DyCrO4 (I4_1/amd) by r2SCAN meta-GGA -> site moments without 4f moments (Cr) 0.77 μB
TbCrO4 (I41/amd) by r2SCAN meta-GGA -> site moments without 4f moments (Cr) 0.77 μB
SmScHgTl (F-43m) by r2SCAN meta-GGA -> site moments without 4f moments (Sm) 0.15 μB, site moments without 4f moments (Sc) 0.41 μB, site moments without 4f moments (Hg) 0.04 μB